Computed values

r²SCAN+rVV10 and r²SCAN predicts that AgSbSeS (R3m) has a conduction-band Fröhlich electron–phonon coupling constant of 1.36, a polaron binding energy E_pol (electron) of 38 meV, an electron polaron mass of 2.6 m_e and a ⟨ħω_LO⟩ of 28 meV. r²SCAN+rVV10 and r²SCAN predicts that C10H8ClCuN2S (P-1) has a conduction-band Fröhlich electron–phonon coupling constant of 2.99, a polaron binding energy E_pol (electron) of 84 meV, an electron polaron mass of 12 m_e, a hole Fröhlich parameter α_h of 3.31, a binding energy of the hole polaron of 96 meV and an effective mass of the hole polaron of 18 m_e. DFT (r2SCAN) predicts that Ga3PSe3 (Pmn2_1) has a conduction-band Fröhlich electron–phonon coupling constant of 0.355, a polaron binding energy E_pol (electron) of 10 meV, an electron polaron mass of 0.17 m_e, a hole Fröhlich parameter α_h of 0.960, a binding energy of the hole polaron of 29 meV and an effective mass of the hole polaron of 1.2 m_e. DFT (r2SCAN) gives Hf2FePdSb2 (I-42d) a conduction-band Fröhlich electron–phonon coupling constant of 0.385, a polaron binding energy E_pol (electron) of 12 meV, an electron polaron mass of 1.0 m_e and a ⟨ħω_LO⟩ of 32 meV.